## cubic NiAl [No. 221], free-standing (100) nanofilm (thickness 0.72 nm), 5 atomic layers thick, Al-terminated top and bottom, top side covered with 6.1 ordered H adatoms per nm²
r2SCAN results
remark: this method missed its lab check on elements' work functions
(Φ$_{top}$ + Φ$_{bottom}$)/2: 4.40 eV